SrIn2SnO6 (space group R3) was studied in TASK (remark: doubtful), where its hole mass (harmonic mean over directions) equals 3.410 m_e.

AlB3P2Sb2 (space group Cmm2) (at 12 GPa) was studied in HSE06 hybrid DFT, where its lowest optical phonon at the zone centre (negative if imaginary) equals 99.14 cm⁻¹.

barium aluminum niobate (space group Fm-3m) was studied in HSE06 hybrid DFT, where its volume equals 12.6 Å³ per atom.

Li2RaSiS4 (space group I-42m) was studied in DD-RSH-CAM, where its computed band gap equals 4.65 eV.

Within r2SCAN meta-GGA, ordered MgSe0.5Te0.5 (space group I-42d) (+1.5% (100) biaxial strain) is found to have a lowest optical phonon at the zone centre (negative if imaginary) of 67.86 cm⁻¹, a mean lattice thermal conductivity at 300 K of 11.35 W/(m K), a lattice thermal conductivity across the c axis at 300 K of 11.49 W/(m K), a lattice thermal conductivity along the c axis at 300 K of 11.05 W/(m K) and a mean lattice thermal conductivity at 300 K with a single isotope of each element of 11.92 W/(m K).

hexagonal diamond Si (space group P63/mmc) (+1% uniaxial strain along [0001]) was studied in DFT-LDA, where its energy relative to the unstrained cell equals 1.246 meV/atom and its uniaxial stress, positive in tension equals 2.028 GPa.

Within DFT (PBEsol), Al2Te4Se (space group I4/m) is found to have a volume of 29.1 Å³ per atom.

BaPbS2 (space group Pm) was studied in PET-MAD-S 1.6 (machine-learned potential), where its energy of formation equals -1.59 eV per atom.

Within r2SCAN+SOC, BaPt4Al (space group F-43m) is found to have an energy of formation of -0.44 eV per atom.

Cs2Y2CaMgSe6 (space group Amm2) was studied in r2SCAN meta-GGA, where its density equals 4.071 g/cm³, its mean distance to the nearest neighbour equals 2.852 Å, its lattice constant a equals 11.44 Å, its lattice constant b equals 4.333 Å, its lattice constant c equals 16.16 Å and its mean distance from the Ca site to its 4 nearest neighbours equals 2.732 Å.

ZnSi (space group Pnma) was studied in DFT (PBEsol), where its volume equals 16.1 Å³ per atom.

Within DFT (PBEsol), B2 VRu (space group Pm-3m) is found to have a density of states within about 0.2 eV of the Fermi level of 1.603 states/eV per atom and a mean Fermi velocity of 3.099 10⁵ m/s.